We ran RPBE ΔSCF on r2SCAN+rVV10 geometries on a Ru atom (in C12H13Ru; bonded to 7 C, and to 2 Al and Ru of the surface) of reacted (benzene)(1,3-cyclohexadiene)ruthenium (split into C12H13Ru (on Al and Ru) and H (on Ru)) on bare RuAl(110) surface (θ = 1.00 nm⁻²) (remark: its lab check passed, but had no case like this; other products may be lower; less sure for a transition metal in a compound) and found that its core-level Ru 3d5/2 binding-energy shift (relative to the substrate's own line) is 1.13 eV.